Calculated properties

crystal	symmetry	case	functional	result
MnCo	Pm-3m	+2.4% equibiaxial strain in (110)	optB88-vdW	electronic density of states near the Fermi level (within about 0.2 eV) 0.912 states/eV per atom; average vF 3.199 10⁵ m/s; spin polarization around the Fermi energy 80.39 %; max. atomic spin moment ms 2.849 Bohr magnetons; E_strain 14.16 meV atom⁻¹; average in-plane normal stress (+ tensile, − compressive) 7.913 GPa
Ti3Ni2Ga	P4/mmm	-	DFT-PBEsol	cell volume per atom 13.8 Å3/atom
Cs2Li2PtO4	C2/m	-	DFT-PBEsol	compression modulus 60 GPa
GaAlNAs	P2221	-2% equibiaxial strain in (010)	DFT-r2SCAN	calculated energy gap 0.00 eV